DFT results

## transition state of the gas-phase protolysis InCp + HCl → InCl + CpH, reaction path with spin multiplicity 1
ωB97X-D3(BJ) results
distance between the In and C atoms of the bond being broken: 2.66 Å
In–C Mayer BO (bond being broken): 0.79
distance between the H and Cl atoms of the bond being broken: 1.42 Å
H–Cl Mayer BO (bond being broken): 0.66
length of the forming In–Cl bond: 2.85 Å
MBO(In···Cl) for the bond being formed: 0.32

## SiO2(101) (α-cristobalite, single SiOH: 4.9 nm⁻²), C atom (in C8H24GeO2SbSi2; bonded to 3 H and Si; one of 6 alike) of the adsorbed product of the step O-Ge(OMe)3* + Sb(SiMe3)3 → O-Ge(OMe)2(Sb(SiMe3)2)* + SiMe3(OMe) (earlier: Ge(OMe)4 binds at O-H and loses OMe as MeOH), areal coverage of 0.61 per square nanometer
r²SCAN ΔSCF on r²SCAN+rVV10 geometries results
remark: its lab check passed, but had no case like this; the product may have lower forms; less sure, as electrons probably drifted into a level that the hole pulls down
C 1s BE (vs. E_vac of the adsorbate-free surface, one-point calibration to experiment): 289.68 eV

## polar-face SiO2/4H-SiC structure with one Si atom near the interface replaced by Ge, 1.4 Å into the 4H-SiC from interface 2, the C face, (000-1), of 4H-SiC against SiO2, at a site bonded to 4 C, Fermi level at the VBM of 4H-SiC, against Ge and Si
HISS results
remark: one site in one model; not checked against measurements
defect formation energy in charge state 0: 1.36 eV

## the reaction SiBr2I* → SiBr2* + I* on Sc/Si-terminated ScSi(010) (axes c < a < b)
harmonic transition-state theory on r²SCAN+rVV10//rev-vdW-DF2 results
remark: the same calculation in rev-vdW-DF2 missed its lab check on barriers; the saddle is mainly another motion than the bond's breaking; further bonds break past the saddle
log10 of the forward rate coefficient in s⁻¹ at 200 °C: 11.3
log10 of the forward rate coefficient in s⁻¹ at 300 °C: 11.5
log10 of the forward rate coefficient in s⁻¹ at 400 °C: 11.7
common logarithm of the rate constant of the back reaction in s⁻¹ per site, at 300 °C and unit coverages: -1.0

## monolayer GaSe-type InS on a polar α-In2Se3-type Ga2Se3 monolayer, (1×1)/(1×1) supercell, polar-layer lattice strained to fit, out-of-plane dipole of the polar layer away from the GaSe-type InS on its sixfold side
rev-vdW-DF2 with spin-orbit coupling results
remark: not checked against measurements
E_VBM − E_vac (top-side vacuum, k at 0.22 of Γ→K): -6.232 eV
VBM weight on layer 1 from the bottom: 58 %
VBM weight on layer 2 from the bottom: 42 %
CBM energy at the Γ point referenced to the top-surface vacuum level: -5.451 eV
projected weight of the lowest-energy conduction band state on layer 1 from the bottom: 84 %
projected weight of the lowest-energy conduction band state on layer 2 from the bottom: 16 %

## oxidative addition reaction IrCl3 + CH4 → IrH(CH3)Cl3 in the gas phase
transition-state theory with Eckart tunneling on r²SCAN-D4//ωB97X-D3(BJ) results
remark: the same calculation in ωB97M-V missed its lab check on rates; part of the path wasn't followed, so the barrier may be higher; needs a change of spin, so may be far slower; may be far slower at low pressure; strong spin-orbit coupling is left out
log10 of the high-pressure-limit rate constant (cm³ molecule⁻¹ s⁻¹) for the triplet pathway at 100 °C: -15.0
log10 of the high-pressure-limit rate constant (cm³ molecule⁻¹ s⁻¹) for the triplet pathway at 200 °C: -14.5
log10 of the high-pressure-limit rate constant (cm³ molecule⁻¹ s⁻¹) for the triplet pathway at 300 °C: -14.2
log10 of the high-pressure-limit rate constant (cm³ molecule⁻¹ s⁻¹) for the triplet pathway at 400 °C: -13.9

## zinc-blende gallium antimonide (space group F-43m), Ag interstitial, dopant-favourable growth limit, μ_Ag − μ_Ag(elemental) = 0 eV
r²SCAN+rVV10 with HSE06 band edges results
remark: an unsure finite-size correction; a lower state may be missing; not checked against measurements
formation energy E_f of the defect with charge +1 for a Fermi level at the top of the valence band: 1.04 eV
defect formation energy with E_F halfway between the VBM and CBM: 1.48 eV

## monoclinic IGZO (space group P2/m), pair made of an In-site vacancy and a Sn-for-Ga substitution, cation-ordered structure, In site coordinated by 6 O, average distance 2.19 Å, total magnetic moment 2 μB for q = 0 and 1 μB for q = -1
DD-r²SCAN results
remark: one charge is never the lowest (negative U); the same atoms are lower as another defect; such barriers missed their lab check, and real ones can be far lower
Marcus barrier height for electron trapping at the defect with charge 0: 0.26 eV
activation barrier for capture of a hole at charge -1, Marcus model: 0.05 eV

## H_i near the SiO2/GaN(1-100) interface, amorphous SiO2 layer, 3.3 Å away from interface 1, bonded to 1 oxygen when the charge is +1 and to 1 silicon when it is -1
HSE results
remark: one site in one model; a metastable level; this method missed its lab check; includes rebonding
configuration coordinate displacement ΔQ for the 0/-1 transition: 6.5 amu^½ Å

## AlN(10-10) slab with each top Al terminated by a single NH2 and each top N by a single H, Cl atom (bonded to Zr; one of 4 alike) of intact adsorbed ZrCl4, areal coverage of 1.08 per square nanometer
PBEsol ΔSCF on r²SCAN+rVV10 geometries results
remark: its lab check passed, but had no case like this
Cl 2p3/2 BE (vs. E_vac of the adsorbate-free surface, one-point calibration to experiment): 202.50 eV

## amorphous ternary oxide containing gallium and zinc in a mole ratio of 1 to 1, O atom (bonded to 1 Ga and 2 Zn at 1.79 to 1.89 Å), pristine, quenched model 8
HSE06 on r²SCAN geometries results
remark: such values missed their lab check; a learned potential made the glass
¹⁷O quadrupolar coupling constant C_Q: 4.63 MHz

## aminated monoclinic HfO2(001) (bridging NH2: 3.8 nm⁻², bridging OH: 3.8 nm⁻²), P atom (bonded to 3 H, and to Hf of the surface) of intact adsorbed PH3, areal coverage of 0.95 per square nanometer
PBEsol ΔSCF on r²SCAN+rVV10 geometries results
remark: its lab check passed, but had no case like this; the surface is metastable, as it has a lower form
P 2p3/2 BE (vs. E_vac of the adsorbate-free surface, one-point calibration to experiment): 136.00 eV

## Si(100)(2×1) with two F atoms per dimer (one on each Si), etch step F(g) → F (on the site's own Si), with the surface's Si-Si parted (the first reaction of F• near the Si-Si dimer bond of (*Si)2(*SiF)SiF; biaxially strained by -2%), 1.14 nm² surface cell
r²SCAN+rVV10 results
remark: not checked against measurements
product energy minus the sum of the isolated reactant energies: -3.73 eV

## Cl-Ge(100)(2×1) with one Ge-Cl bond on each dimer atom, one impact of a neutral 50 eV Ar atom, 0° incidence, targeted 0.1 Å from the center of the widest gap between the uppermost atoms, passing 0.09 Å from Ge at −2.6 Å and 1.91 Å from Ge at −4.0 Å relative to the top, 0 K slab
r²SCAN molecular dynamics results
remark: not checked against measurements; the slab is thin for this impact; one trajectory, not a mean
kinetic energy of the scattered Ar: 4.12 eV
retained energy fraction of reflected Ar: 8.2 %
kinetic energy of the Ge ejected from the back: 25.43 eV
exit angle of the Ge ejected from the back (from the normal): 1 degrees
off-normal exit angle of the reflected Ar projectile: 5 °
scattering angle θ of reflected argon (from the direction of incidence): 175 °

## F on O's site in amorphous In-Ga-Zn oxide (In:Ga:Zn = 2:1:2), at an O site originally bonded to Ga at 1.78 Å, Ga at 1.91 Å, In at 2.15 Å, Fermi level at the conduction band minimum, against ½F2 and ½O2
HSE06 (relaxed in HSE06) results
remark: a learned potential made the glass; not checked against measurements; one site in one model; the glass itself moved as HSE06 relaxed it
formation energy in charge state +1: -1.24 eV

## 4H-silicon carbide, Rh interstitial, 4H polytype, charge +2, spin 1/2, about Cs symmetry, nucleus: Si with 4 C at 1.85 to 1.94 Å, 2.65 Å from the atom with the most spin
DD-PBE0 on HSE06 geometries results
remark: the isotropic part lacks core polarization
isotropic hyperfine interaction with the ²⁹Si nucleus: -19.6 MHz
anisotropic HF interaction constant b for ²⁹Si (defined by A∥ = a + 2b): -1.58 MHz

## unmodified RuO2 (110) surface, ordered monolayer of the thiol C6H6S (R-SH → RS* + H*, R = phenyl, H* on a surface anion), 2.55 molecules/nm², 1 per cell
r²SCAN+rVV10 on rev-vdW-DF2 geometries results
remark: not checked against measurements; r2SCAN+rVV10's magnetism here may be an artefact
work function Φ of the uncoated substrate: 5.61 eV

## O at an interstitial site in amorphous Ga-Zn oxide (Ga:Zn = 1:2 at. ratio), site-averaged value
DD-PBE0 results
remark: a learned potential made the glass; not checked against measurements; it may sooner change its charge at some sites; a lower hop is often missed
lowest single-hop barrier (charge -2, the spare oxide ion moves on): 0.87 eV

## tetragonal iridium oxide (space group P42/mnm), Ag interstitial
RPBE on r²SCAN geometries results
remark: not checked against measurements
heat of solution of Ag from bulk silver: 5.79 eV

## P on N's site beside a vacancy of N in free-standing monolayer h-BN
HSE results
remark: depends on the cell's size; a lower bound, as the guest's own compounds aren't counted; not checked against measurements
zero-charge formation energy under boron-rich conditions, with phosphorus from black phosphorus: 5.45 eV
zero-charge formation energy under nitrogen-rich conditions, with phosphorus from black phosphorus: 10.79 eV

## amorphous 10:1:1 indium-gallium-zinc oxide, Zn atom (bonded to 4 O; 3.71 Å from the defect) at an O vacancy (charge 0; the missing O was bonded to 4 In; nearest metals In at 1.7 Å, In at 2.0 Å, In at 2.5 Å, In at 2.9 Å and Zn at 3.7 Å)
r²SCAN results
remark: such values missed their lab check; a learned potential made the glass; the sign means little, as η is near 1
⁶⁷Zn quadrupolar coupling constant C_Q: -16.3 MHz
EFG tensor asymmetry: 0.98

## diffusion of zinc along the Σ5 (210)[001] symmetrical tilt grain boundary in body-centered cubic molybdenum
RPBE results
remark: the same calculation in r2SCAN missed its lab check
E_segr vs the solute in its ground-state site in bulk Mo (<0 = bound): -0.52 eV

## bare W(110), Cl atom (bonded to Zr, and to 3 W of the surface) of intact adsorbed ZrCl4, coverage 0.88 per nm²
r²SCAN+rVV10 results
remark: partly dissociated, with a bond stretched by over 18%
length of the Cl–Zr bond: 2.94 Å
shortest Cl(adsorbate)–W(surface) bond length: 2.57 Å
longest adsorbate–surface Cl–W bond: 2.76 Å
height h above the top non-H atom of the adsorbate-free slab: 2.0 Å

## amorphous In-Ga-Zn oxide (In:Ga:Zn = 2:1:3), In atom (bonded to 6 O; to 5 O without the defect; 3.88 Å from the defect) at interstitial H (charge -1; as H on metal; nearest metals Zn at 1.7 Å, Zn at 1.7 Å, Zn at 2.5 Å, Zn at 2.7 Å and In at 3.0 Å)
r²SCAN results
remark: not checked against measurements; a learned potential made the glass; usually not the lowest form at this charge; includes a lasting rearrangement of the glass; without the cell's charged background, about 0.2 eV higher per unit of positive charge; with the core hole its sign may differ
initial-state In 1s core-level binding energy shift relative to the In average in the defect-free film: -0.56 eV
initial-state In 1s core-level binding energy shift relative to the same atom in the defect-free structure: -0.72 eV